DFT results

[r2SCAN] orthorhombic Ta₂₉AsN₅₀ (010) (space group Amm2, No. 38): ionisation energy = 5.1 eV
[HSE06] monoclinic BaTb₂O₄ (space group P2₁/m, No. 11) (remark: 4f levels left out): computed Eg = 4.6 eV